Co-Pt compound CoPt5 (#123) | r2SCAN+SOC | magnetocrystalline anisotropy coefficient: 3.71 MJ/m³ | E_MCA: 2.0 meV per magnetic atom | magnetic anisotropy field HK: 18 T | κ (magnetic hardness): 4.15 | theoretical (BH)_max: 54 kJ/m³
YFe3CoB (P6/mmm) | r2SCAN+SOC | magnetocrystalline anisotropy coefficient: -0.42 MJ/m³ | E_MCA: -0.051 meV per magnetic atom
strontium cobalt rhodium arsenide (SrCoRhAs2) (#119) | r2SCAN+SOC | magnetocrystalline anisotropy coefficient: -0.32 MJ/m³ | E_MCA: -0.20 meV per magnetic atom
rhodium nickel antimonide (Rh2NiSb) (#59) | r2SCAN+SOC | magnetocrystalline anisotropy coefficient: 0.099 MJ/m³ | E_MCA: 0.036 meV per magnetic atom
zirconium vanadium selenide (ZrVSe4) (#12) | r2SCAN+SOC | magnetocrystalline anisotropy coefficient: 0.36 MJ/m³ | E_MCA: 0.31 meV per magnetic atom
LiCrGe2O6 (#15) | r2SCAN+SOC | magnetocrystalline anisotropy coefficient: 0.024 MJ/m³ | E_MCA: 0.017 meV per magnetic atom
W2CoIr5 (Amm2) | r2SCAN+SOC | magnetocrystalline anisotropy coefficient: 2.02 MJ/m³ | E_MCA: 1.4 meV per magnetic atom
Y2Fe3Ir (P63/mmc) | r2SCAN+SOC | magnetocrystalline anisotropy coefficient: 0.34 MJ/m³ | E_MCA: 0.072 meV per magnetic atom
Sc-Mn-Bi compound Sc6MnBi2 (#189) | r2SCAN+SOC | magnetocrystalline anisotropy coefficient: 0.17 MJ/m³ | E_MCA: 0.23 meV per magnetic atom
barium nickel arsenide (BaNiAs) (#194) | r2SCAN+SOC | magnetocrystalline anisotropy coefficient: 0.13 MJ/m³ | E_MCA: 0.057 meV per magnetic atom
Co-Ni-Pt compound Co2Ni3Pt4 (#12) | r2SCAN+SOC | magnetocrystalline anisotropy coefficient: 1.94 MJ/m³ | E_MCA: 0.28 meV per magnetic atom | magnetic anisotropy field HK: 6.1 T | κ (magnetic hardness): 1.94 | theoretical (BH)_max: 128 kJ/m³
NiCo2IrSe8 (P2/m) | r2SCAN+SOC | magnetocrystalline anisotropy coefficient: 0.11 MJ/m³ | E_MCA: 0.051 meV per magnetic atom